Compound; Symmetry; System; Method; Remark; Result
Si; Fd-3m, #227; interstitial C at the perfect 60° dislocation, Burgers vector 1/2⟨110⟩, line along ⟨110⟩, glide plane (111), core structure: glide set, with a 5/7 ring and its core atoms paired along the line, one defect per 15.4 Å of line; r2SCAN; this method missed its lab check; "binding energy to the dislocation (positive = attractive) at a Fermi level 0.21 eV above the VBM 1.95 eV; binding energy to the dislocation (positive = attractive) at a Fermi level 0.34 eV above the VBM 1.95 eV"
amorphous HfO2 with 6.7 OH per nm²; -; inhibitor layer of methoxytrimethylsilane (bound by SiMe3(OMe) + H* → SiC3H9* + CH4O), 1.19 nm² cell, 0.8 molecules per nm²; r2SCAN+rVV10; one patch of a glass that a learned potential made; "mean surface-adsorbate Si-O bond length 1.63 angstrom; mean q_B of the largest adsorbed fragment of each molecule 0.83 e; inhibitor-induced change in the dipole moment of the cell, relative to the uninhibited surface, positive if its positive end points away from the surface -0.02 e Å"
reaction Ni(dmap)2(g) + Si2H6(g) → NiSi2(s) + CH3N(CH3)CH2C(CH3)O(g) + CH3CHCH2(g) + CH3NCH2(g) + 3 H2(g) + H2O(g); -; dmap: 1-dimethylamino-2-propoxide; ωB97M(2) with measured sublimation enthalpies and rev-vdW-DF2's formation energy of the solid; the same calculation in ωB97M-V missed its lab check; change in enthalpy on reaction, ΔH, at 298 K 0.49 eV
amorphous In-Ga oxide (In:Ga = 1:5); -; "H atom (neighbours Ga at 1.59 Å (which has 3 O), Ga at 2.09 Å (4 O); nearest O at 2.41 and 2.68 Å) at an O vacancy holding one H (charge +1; as H on metal; the missing O was bonded to 3 Ga; nearest metals Ga at 1.8 Å, Ga at 2.2 Å, Ga at 2.3 Å, Ga at 2.8 Å and Ga at 3.4 Å)"; HSE06 on r2SCAN geometries; "such values missed their lab check, which had only other elements; a learned potential made the glass"; "C_Q(²H) 0.084 MHz; EFG tensor asymmetry 0.12"
substitutional nitrogen impurity (N_O) in amorphous In-Ga-Zn-O of composition In:Ga:Zn = 4:1:1; -; E_F at CBM, vs. ½N2 and ½O2, original O-site coordination: 1 Ga (2.07 Å) + 3 In (2.18, 2.19, 2.20 Å); r2SCAN; "a learned potential made the glass; not checked against measurements, and a related check on crystals missed; a single hole may be bound too weakly; one site in one model"; formation energy at charge 0 4.92 eV
the gas-phase dissociative ionization e⁻ + SiCl2(SMe2) → SiCl2⁺ + Me2S + 2 e⁻; -; -; CCSD(T)//ωB97X-D3(BJ); not checked against measurements; thermochemical threshold at 0 K 10.32 eV
gas-phase dissociation AlMe2(NCO)⁻ → AlMe(NCO) + CH3⁻; -; -; ωB97M-V//ωB97X-D3(BJ); not checked against measurements; D(0 K) 3.90 eV
transition state of the gas-phase ligand exchange Rh(acac)(cod) + Zn(C2H5)2 → Rh(C2H5)(cod) + Zn(C2H5)(acac); -; "singlet path; acac: acetylacetonate, cod: 1,5-cyclooctadiene"; ωB97X-D3(BJ); -; "imaginary-mode wavenumber (magnitude) 53 cm⁻¹; Hirshfeld group charge Q of the atoms originating from the first reactant 0.05 e"
the gas-phase dissociative electron attachment e⁻ + FeF3 → FeF2 + F⁻; -; -; ωB97M-V//ωB97X-D3(BJ); "not checked against measurements; unsure, as CCSD(T) disagrees"; thermochemical threshold at 0 K 0.03 eV
HfZrO4; Pc, #7; (N_O–V_O) defect complex, atomically ordered alloy, global-minimum geometry for each charge state q; DD-r2SCAN; not checked against measurements; "lowest diagonal component of the elastic dipole tensor in its principal axes, for charge state +1 and a Fermi level at the valence band edge (positive if it swells the crystal) -4.7 eV; P_2 (principal elastic dipole components ordered P_1 ≤ P_2 ≤ P_3, positive = expansive), q = +1, E_F = E_VBM 3.8 eV; largest elastic dipole eigenvalue at charge +1, Fermi energy at the valence-band maximum (positive if the lattice expands) 7.5 eV"
the gas-phase reaction Co(dmamp)2 → Co(dmamp) + dmamp; -; dmamp: 1-dimethylamino-2-methyl-2-propoxo; a collision-limit estimate on ωB97M-V//PBE0-D3(BJ); not checked against measurements; "upper bound on log10(k∞/s⁻¹) at 200 °C -29.9; upper bound on log10(k∞/s⁻¹) at 300 °C -20.7; upper bound on log10(k∞/s⁻¹) at 400 °C -14.2"
amorphous WO3 surface bearing 4.1 OH groups per square nanometer, a model of the native oxide on W metal; -; "reaction O-H* + MoO2Cl2 → O-MoO2Cl* + HCl at a full inhibitor layer of ethanol (bound by EtOH + OH* → C2H5O* + H2O; 3.4 per nm²), less one molecule per cell,, 1.46 nm² supercell"; HSE06-D3(BJ)//r2SCAN+rVV10; "not checked against measurements; from a constrained structure, not a true saddle; one patch of a glass that a learned potential made"; "apparent activation energy relative to the separated reactants 0.03 eV; activation barrier relative to the adsorbed state 0.89 eV; ΔE_TS = E_TS(with inhibitor) − E_TS(without inhibitor), best site on each surface 0.35 eV"